[DFT-PBE] In3Ga2AlN6 [Cm], mercury replacing gallium (site 1 of 2), sublattice concentration 1/6 (remark: doubtful): total spin magnetic moment of the cell = 0.481 μB, maximum local spin moment = 0.091 μB
[SCAN] ordered AlP0.75As0.25 [Amm2], neutral missing arsenic atom, (001)-oriented, in-plane biaxial strain of -1%, supercell size 32 atoms: total spin magnetic moment of the cell = 1 μB, maximum local spin moment = 0.071 μB
[WC] TaNbV2O10 [Pm], N substituting for O (site 10 of 10), 10% N: total spin magnetic moment of the cell = 1 μB, maximum local spin moment = 0.680 μB
[DFT-PBE] BeZnO2 [P3m1], lithium replacing zinc, sublattice concentration 1/9 (remark: doubtful): total spin magnetic moment of the cell = 0.179 μB, maximum local spin moment = 0.018 μB
[mBJ] wurtzite AlN, neutral nitrogen self-interstitial, simulation box of 36 atoms: total spin magnetic moment of the cell = 1 μB, maximum local spin moment = 0.482 μB
[DFT-r2SCAN] Cs3TaO8 [I-42m], fluorine replacing oxygen (site 1 of 2), sublattice concentration 1/16: total spin magnetic moment of the cell = 1 μB, maximum local spin moment = 0.426 μB
[BLYP] SnSe2, bismuth replacing tin in a sheet, 25% Bi doping (remark: doubtful): total spin magnetic moment of the cell = 0.095 μB, maximum local spin moment = 0.011 μB
[DFT-r2SCAN] In3GaAl2As6 [P3m1], neutral antisite gallium on the arsenic sublattice (site 2 of 6), simulation box of 36 atoms (remark: doubtful: the moment doesn't fit the electron count, so bands are partly filled on this k-mesh): total spin magnetic moment of the cell = 0.667 μB, maximum local spin moment = 0.108 μB
[DFT (LDA)] ordered InSb0.75P0.25 [P-43m], neutral missing indium atom, simulation box of 32 atoms (remark: doubtful): total spin magnetic moment of the cell = 0.002 μB, maximum local spin moment = 0.000 μB
[DFT-PBE] calcite-type NiCO3, lithium replacing nickel, sublattice concentration 1/8: total spin magnetic moment of the cell = 1.002 μB, maximum local spin moment = 1.589 μB
[DFT (LDA)] CaZnPI [R3m], neutral missing phosphorus atom, simulation box of 28 atoms (remark: doubtful): total spin magnetic moment of the cell = 0.313 μB, maximum local spin moment = 0.046 μB
[LDA+U] tausonite (SrTiO3), nitrogen replacing oxygen, sublattice concentration 1/24: total spin magnetic moment of the cell = 1 μB, maximum local spin moment = 0.386 μB